Calculated properties

Ga-Zn-O in the amorphous phase (Ga:Zn at. ratio 1:5), Zn atom (bonded to 4 O; 3.53 Å from the defect) at an O vacancy (charge 0; the missing O was bonded to 2 Ga and 1 Zn; nearest metals Ga at 1.6 Å, Ga at 1.8 Å, Zn at 2.5 Å, Zn at 3.0 Å and Zn at 3.4 Å) by DFT (r2SCAN) (remark: not checked against measurements; a learned potential made the glass; with the core hole its sign may differ) => initial-state Zn 1s binding-energy shift (relative to its element's mean in the defect-free film) -0.10 eV, initial-state Zn 1s binding-energy shift (relative to the same atom without the defect) -0.01 eV
O adsorbed on clean Ag(111), coverage 27.8 nm⁻², reaction H2O(g) → O(surface) + H2(g), surface area of 0.86 nm² per cell by r2SCAN+rVV10 (remark: this method missed its lab check; a rebuilt layer, which a real surface needn't reach; the slab may be too thin) => mean reaction energy (from zero up to this coverage) 2.07 eV
unsupported (010) nanosheet comprising 6 cationic layers of orthorhombic Pca21-ZrO₂, polar c axis, 1 O adsorbed as peroxide per 27 Å² cell on each surface by r2SCAN+rVV10 (remark: not checked against measurements; the bare film is only metastable) => energy change from the bare film (per O added as a peroxide, taking up O2, negative if favorable) 0.035 eV, change in ionisation energy from the bare film (from the bulk band edge, mean of both faces) 0.03 eV
single Sb adatom at a close-packed step on vicinal Ta(110) by transition-state theory on PBEsol (remark: the same calculation in r2SCAN+rVV10 missed its lab check on barriers) => rate per path of hopping on the terrace (25 °C) 310000 s⁻¹, rate per path of hopping on the terrace (100 °C) 7.1e+06 s⁻¹, rate per path of hopping on the terrace (250 °C) 2.5e+08 s⁻¹, rate per path of hopping on the terrace (400 °C) 1.8e+09 s⁻¹
corundum (Al₂O₃), Niᵢ center, μ_tot(q = +1) = 1 μB, μ_tot(q = 0) = 0 μB by DD-r2SCAN => transition level above valence band (+1/0) 7.91 eV, transition level below conduction band (+1/0) 2.24 eV
interstitial Si near the interface of SiO2 on Si(001) (model 3), 4.2 Å into the amorphous SiO2 from interface 1, bonded to 4 O at charge +2, bonded to 3 O + 1 Si at charge 0, Fermi level at the VBM of Si, against Si by DFT (r2SCAN) (remark: one site in one model; the defect moves or rebonds away from this site; not checked against measurements) => formation energy (charge +2) 4.30 eV, formation energy (charge +1) 3.19 eV, formation energy (charge 0) 3.10 eV
the reaction SiH2Cl2* → SiH2Cl* + Cl* on Si-terminated TaSi2(10-12) precovered with 15.7 F per nm², 1.53 nm² cell by optB88-vdW//rev-vdW-DF2 (remark: the same calculation in rev-vdW-DF2 missed its lab check on clean surfaces' barriers; the layer has a lower arrangement that the search missed; the surface itself rearranges; counts from the reactant's rearranged layer; the top may be too high, as its layer is in a higher form than the reactant's; the search may have missed a lower arrangement of the layer; may include a further rebuilding of the surface) => energy of the transition state relative to the gas-phase reactant 2.63 eV
amorphous SiO₂ with 4.1 OH/nm², reaction O-H* + O-Fe(C5H5)* → (O)2Fe* + CpH (later ligand exchange; following O-H* + FeCp2 → O-Fe(C5H5)* + CpH; the grafted Fe is bonded to one O and one OH of the surface), A = 1.45 nm² per surface cell by r2SCAN+rVV10 (remark: a structure isn't fully relaxed; one patch of a glass that a learned potential made) => zero-point correction to the activation barrier -0.09 eV
interstitial H at the (110) twin boundary in NiSi with the MnP structure, 1 solute atom per 0.68 nm² by RPBE (remark: not checked against measurements; the fracture surfaces are metastable) => Rice-Wang change in the work of separation per solute atom (negative if embrittling) (solute at its most stable site on either fracture surface) -1.41 eV
clean hexagonal La₂O₃(0001), band of the La-O stretch of O bonded to La and Mo (mixed with the Mo-O stretch of O bonded to three La and Mo; the higher in wavenumber of 2 such; one mode per cell) at the reacting site after the step MoO2Cl2 → MoO2Cl* + Cl*, in-plane cell area of 1.2 nm² by r2SCAN+rVV10 (remark: such values missed their lab check in r2SCAN+rVV10; the product may have lower forms) => harmonic wavenumber 463 cm-1
HfSiO4 in I41/amd, Mn on Hf's site, net spin 4 μB at charge +1 and 3 μB at charge 0 by HISS (remark: the spin is unsure; this method missed its lab check) => transition level above valence band (+1/0) 1.13 eV, transition level below conduction band (+1/0) 7.08 eV
zinc-blende AlAs in F-43m, In on Al's site next to a vacancy of Al, in the lowest form on its migration path by hybrid DFT (HSE06) (remark: a rival form or path lies close; not checked against measurements) => relaxation volume (charge -3, Fermi level at the valence band top) -0.6 Å³, relaxation volume (charge -3, Fermi level at the conduction band bottom) 9.7 Å³
gaseous GeMe3(Me-amd), name: (N,N'-dimethylacetamidinato)trimethylgermane by binary-encounter-Bethe (BEB) theory on G0W0 levels//ωB97X-D3(BJ) (remark: not checked against measurements) => total electron-impact ionization cross section at 8 eV 0.0224 Å², total electron-impact ionization cross section at 10 eV 0.542 Å², total electron-impact ionization cross section at 12 eV 1.71 Å², total electron-impact ionization cross section at 15 eV 4.59 Å², total electron-impact ionization cross section at 20 eV 11.4 Å², total electron-impact ionization cross section at 30 eV 21.0 Å²
cubic Y₂O₃, (N_O + N_O) complex, C2 geometry, q = +2 by DFT (r2SCAN) => bond length N-N (at the defect) 1.276 Å, net spin moment 2 μB
reactant complex of the gas-phase abstraction Cu(dmap)2 + OH → Cu(CH3N(CH3)CH2C(CH3)O)(dmap) + H2O, singlet; dmap: 1-dimethylamino-2-propoxide by PBE0-D3(BJ)//ωB97X-D3(BJ) (remark: not checked against measurements) => enthalpy at 298 K relative to the separated reactants -93.7 kJ/mol
beta-gallium sesquioxide in C2/m, Tc incorporated on the Ga sublattice, charge +2, spin 1, on the Ga site with 6 O at a mean 2.00 Å, about C1 symmetry, nucleus: Ga with 4 O at 1.81 to 1.91 Å, 3.41 Å from the atom with the most spin by hybrid DFT (HSE06) (remark: the isotropic part lacks core polarization) => isotropic ⁶⁹Ga hyperfine coupling a 12.6 MHz, axial ⁶⁹Ga hyperfine coupling b (A∥ = a + 2b) 1.68 MHz